formula, space group, theory, N(E) within ~0.2 eV of EF [states/eV per atom], average band velocity magnitude at EF [10⁵ m/s], direction-averaged Drude plasma frequency [eV], intraband plasma energy for polarisation parallel to the basal plane [eV], unscreened plasma frequency along c [eV], ρ0λ averaged over transport directions [10⁻¹⁶ Ω m²]
AlNi₂W, P4/mmm, r2SCAN+rVV10, 0.865, 3.616, 5.964, 6.438, 4.880, 6.621